DFT results

Cr at the coincidence interface of Ir(111) with Ti-terminated TiN(111), one solute atom per 1.02 nm², matched at 16:13 surface cells, rotated by 13.9°, TiN strained by 0.8% and 0.8%
functional: RPBE
remark: not checked against measurements; an idealized interface, with no sites tried inside the TiN
min E_seg vs. substitutional solute in bulk Ir (E_seg < 0: segregation favored): 0.14 eV